Computed values

Calculations on a La_i× center in barium lanthanum titanium oxide (BaLaTi2O5) [P4/mmm, No. 123] (periodic cell with 36 atoms) with r2SCAN yield a largest shift of a host atom of 1.248 Å.
Calculations on the (110) facet of Nb-V-Au compound Nb2VAu [P4/mmm, No. 123] (4.6-Å-thick slab) with HISS yield a density of states within about 0.2 eV of the Fermi level of 0.552 states/eV per atom.
With r2SCAN, we obtain for a La_Ba center in barium magnesium silicide (BaMg2Si2) [I4/mmm, No. 139] (1 out of 5) a density of states within about 0.4 eV of the Fermi level of 0.302 states/eV per atom.
With HSE06+D3, we obtain for PtSSe [Pm, No. 6] a calculated smallest direct gap of 1.169 eV.
With r2SCAN, we obtain for ordered Sn0.5Ge0.4Si0.1 [Cm, No. 8] a lattice constant a of 14.28 Å, a lattice constant b of 4.306 Å and a lattice constant c of 10.54 Å.
With LDA, we obtain for Ga substituting for Nb in Sr2AlNbO6 [Fm-3m] (1 in 4) (remark: doubtful: the moment doesn't fit the electron count, so bands are partly filled on this k-mesh) a net spin moment of the cell of 1.203 μB and a largest spin moment on one atom of 0.070 μB.
With r2SCAN, we obtain for HfZn3Ga3 [R-3m] a volume of 17.7 Å³/atom.
Calculations on Ag2HgSe3SiTe [Cm, No. 8] with PET-OMAD-S (machine-learned potential) yield a formation energy of -0.18 eV/atom.